First-principles data

1. AlGaS3 in No. 2, Li_i⁰, 30-atom cell, μ_i = μ_i(pure element): r2SCAN (remark: doubtful: it includes the strain energy of another functional's geometry) defect formation enthalpy ΔH_f -0.6 eV
2. 4H-CSi(10-10) surface, 5.3 Å layer with hydrogen surface passivation: PBEsol CBM depth below vacuum 2.1 eV
3. C49 Si2Ti(0 0 1) surface in No. 63, 5.3-Å-thick slab: PET-OMAD-S (machine-learned potential) surface energy 1.9 J m-2
4. ordered Sn0.25Si0.25Ge0.5(11-20) surface in No. 160, 6.3 Å layer with hydrogen surface passivation: PET-OMAD-S (machine-learned potential) surface energy γ relative to the bulk crystal and gas-phase H2 0.245 J m-2
5. GeBiSbTe4 in R3m: rev-vdW-DF2 V/N 32 Å³/atom
6. ordered ZnS0.5Se0.5 in No. 26: PBE V/N 22 Å³/atom
7. PtS3SeSn in No. 46, Sn_i⁰, 24-atom cell, μ_i = μ_i(pure element): PBE (remark: doubtful: it includes the strain energy of another functional's geometry) defect formation enthalpy ΔH_f 0.6 eV
8. HfZrO4 in C2/m: PBE+D3(BJ) average spacing between neighboring layers 4.606 Å
9. Br3Cl3CrTi, ultrathin sheet: PBEsol magnetic moment 0.5 μB/atom
10. β-Si3N4 in P63/m, (0001) surface, 7.3 Å film: PBE E_vac − E_VBM 5.8 eV
11. AlB2-type B2Sc: PBE (remark: doubtful: it includes the strain energy of another functional's geometry) E_f -0.8 eV/atom; vs lab value: formation enthalpy -63.3 kcal/mol (298 K)
12. Ca3F6MgO in No. 31: PBEsol V/N 13 Å³/atom
13. CIn2O in No. 156: PBE (remark: without LO-TO splitting) highest phonon wavenumber at q = 0 (without LO–TO splitting) 508 cm-1
14. W2HfTiO8 in Cmm2: r2SCAN density of states within about 0.4 eV of the Fermi energy 0.314 states/eV per atom, energy of mixing ΔE_mix (reference states: WTiO4 and WHfO4, both in space group P-421m) 4.985 meV per atom
15. TiNbO4 in Pmma, Ru substituting for Ti, 1 in 4: MS2 density of states within about 0.4 eV of the Fermi energy 0.159 states/eV per atom
16. Sn3S2Se4 in C2/m, sheet, 1 layer: PBE+D3(BJ) energy of cleavage 0.3 J m-2
17. CdAl2SnO6 in P-3m1: PBEsol calculated occupied-unoccupied gap 0.000 eV
18. rhombohedral GeTe(11-20) surface, 4.2-Å-thick slab: PBE CBM depth below vacuum 4.1 eV; vs lab value: GeTe (R3m): electron affinity 4.2 eV (2e+20 carriers per cm³, from Al-Al2O3-GeTe junction, tunnelling)
19. ZrTa7C8 in P2/m: TPSS (remark: doubtful: it includes the strain energy of another functional's geometry) E_f -0.8 eV/atom
20. Al3SiSnY2 in No. 8, As_Sn, sublattice concentration 1/4: PBE (remark: doubtful: it includes the strain energy of another functional's geometry) energy of substitution -1.1 eV
21. ZrTiN in Pmn21, (100) surface, 4.8 Å film: PET-MAD-S 1.6 (machine-learned potential) surface energy 2.5 J m-2
22. ordered Ga0.5Al0.5N in No. 166: PBE V/N 9 Å³/atom
23. NaCl-type HLi(1 1 0) surface, 7.0-Å-thick slab: PBE CBM depth below vacuum 1.2 eV
24. Ca3S2Se(11-20) surface in No. 187, 4.0-Å-thick slab: r2SCAN+rVV10 calculated direct band gap 3.204 eV
25. ordered NbS1.5Se0.5 in No. 156, V_S⁰ (site 4 of 6), periodic cell with 36 atoms: PBE+D3(BJ) (remark: doubtful) density of states within about 0.4 eV of the Fermi energy 0.634 states/eV per atom
26. ordered GeTe0.5Se0.5 in No. 26, ultrathin sheet, 3-layer: rev-vdW-DF2 hole effective mass (harmonic mean over directions) 0.279 mₑ
27. Al3Cu4(11-20) surface in No. 166, 5.4-Å-thick slab: PBEsol surface energy 1.4 J m-2
28. AsB5GaSb5 in No. 8: MACE-MPA-0 (machine-learned potential) longitudinal sound speed in the polycrystalline material 5.161 km/s, aggregate shear-wave velocity V_S 2.679 km/s, Debye temperature from elastic constants 332.6 K
29. CdPbTe2(11-20) surface in No. 166, 4.4-Å-thick slab: WC (remark: doubtful: it includes the strain energy of another functional's geometry) surface energy 0.2 J m-2
30. MnFe, (101) film, about 8 Å thick ({111} on the underlying cubic axes), with Co for the outermost Mn: PBEsol (remark: doubtful: the cells may be in different spin or electronic states, so their differences needn't come from the stated change) magnetic moment 0.7 μB/atom
31. CdMnTe2(11-20) surface in No. 160, 6.9-Å-thick slab: vdW-DF2 (remark: not the ground state) E_vac − E_VBM 4.7 eV
32. α-Si2Sr, Ni_Si, sublattice concentration 1/16: r2SCAN length of lattice vector a 6.514 Å, mean dopant–neighbour distance over the 3 closest atoms 2.259 Å, relative variation of the volume per atom -1.361 %